Within DFT (r2SCAN), triclinic H1 N5 Sc2 Ti1 W1 (space group P1) is found to have a magnetic moment of 0.00 μ_B/atom.
monoclinic iron orthoniobate (space group C2/m) was studied in r2SCAN+U, where its magnetic moment equals 0.00 μ_B/atom.
tetragonal Ir3 Nb3 Pt2 (space group P42/n) was studied in DFT (r2SCAN), where its magnetic moment equals 0.00 μ_B/atom.
Ca2GeO4 (space group Pnma) was studied in DFT (r2SCAN), where its magnetic moment equals 0.00 μ_B/atom.
Within DFT (r2SCAN), triclinic ruthenium monophosphide (space group P-1) is found to have a magnetic moment of 0.00 μ_B/atom.
Within r2SCAN+rVV10, trigonal thallous selenide (space group P-3m1) is found to have a magnetic moment of 0.00 μ_B/atom.
Within DFT (r2SCAN), tetragonal Cu1 Ga1 Pb2 (space group I4/mcm) is found to have a magnetic moment of 0.00 μ_B/atom.
trigonal Al1 C2 Hf3 (space group P-3m1) was studied in DFT-LDA, where its magnetic moment equals 0.00 μ_B/atom.
hexagonal As1 Si1 Zr2 (space group P63/mmc) was studied in DFT (r2SCAN), where its magnetic moment equals 0.00 μ_B/atom.
Within r2SCAN+rVV10, BaLa7As6TeS (space group Pmmm) is found to have a magnetic moment of 0.00 μ_B/atom.
rhombohedral lithium indium oxide (space group R-3m) was studied in hybrid DFT (HSE06), where its magnetic moment equals 0.00 μ_B/atom.
Within DFT (r2SCAN), HfVN2 (space group I41/amd) is found to have a magnetic moment of 0.00 μ_B/atom.
Within DFT (r2SCAN), rhombohedral Co3 Fe1 Si4 (space group R3) is found to have a magnetic moment of 0.00 μ_B/atom.
cubic Ir1 Ru3 Si4 (space group Im-3m) was studied in DFT (r2SCAN), where its magnetic moment equals 0.00 μ_B/atom.
Within r2SCAN+rVV10, Sr2MgN2 (space group P21/m) is found to have a magnetic moment of 0.00 μ_B/atom.
orthorhombic Ca2 Sn1 Sr1 Te4 (space group Pmm2) was studied in DFT (r2SCAN), where its magnetic moment equals 0.00 μ_B/atom.
tetragonal Ag3 S4 Ta1 (space group I-42m) was studied in DFT (r2SCAN), where its magnetic moment equals 0.00 μ_B/atom.
Within DFT (r2SCAN), trigonal Ca2 Ge1 Mg1 S4 (space group P3m1) is found to have a magnetic moment of 0.00 μ_B/atom.
Within DFT (r2SCAN), orthorhombic B1 Co1 Ga1 (space group Cmmm) is found to have a magnetic moment of 0.00 μ_B/atom.
MgGeO3 (space group P-31c) was studied in DFT (r2SCAN), where its magnetic moment equals 0.00 μ_B/atom.
Within DFT (r2SCAN), monoclinic Cs2 Cu2 Ge1 O6 Ti1 (space group P21/m) is found to have a magnetic moment of 0.00 μ_B/atom.
Ac2Te3O12 (space group P21/c) was studied in hybrid DFT (HSE06), where its magnetic moment equals 0.00 μ_B/atom.
Within r2SCAN+rVV10, YScSb (space group P4/nmm) (remark: the magnetic order is undecided) is found to have a magnetic moment of 0.11 μ_B/atom.
hexagonal Au2 C3 V4 (space group P-6m2) was studied in DFT (r2SCAN), where its magnetic moment equals 0.00 μ_B/atom.